Compound	Symmetry	Functional	Heat of formation [eV/atom]
α-VAgO3	C2/c	DFT-r2SCAN	-1.85
rhombohedral Ni3Bi4Se3	R-3m	DFT-r2SCAN	-0.08
tetragonal BeLa2BaO5	I4/mcm	DFT-r2SCAN	-3.33
K2Ta2WO9	P3m1	DFT-r2SCAN	-2.74